Simulation summary

Within r2SCAN, TiRe4Si in Cmmm, #65 is found to have a net magnetic moment of 0.00 μB per atom.

Within r2SCAN, the (001) surface of NbMoGe2Sb2 in Pmma is found to have a work function of 4.98 eV.

Within r2SCAN+rVV10, GeTeO5 in P21/c, #14 is found to have a volume of 10.3 Å³ per atom.

Within r2SCAN+U, a (100)-oriented surface of V2SiO4 in Fd-3m, #227 is found to have an ionization potential of 4.49 eV.

Within r2SCAN, a (10-1)-oriented surface of Na7SrAl8O15N in P1, #1 is found to have a surface energy of 1.38 J/m².

Within r2SCAN, Ca2SnSe3 in C2/m, #12 is found to have a bulk modulus of 52 GPa.

Within r2SCAN, Mo2AuN in P-3m1 is found to have a density of 12.56 g/cm³, an energy above competing phases of 77 meV/atom, a cohesive energy of 5.05 eV/atom and a states at Fermi level of 0.64 per eV per atom.

Within r2SCAN, Ru2Be in P-3m1, #164 is found to have a net magnetic moment of 0.00 μB per atom.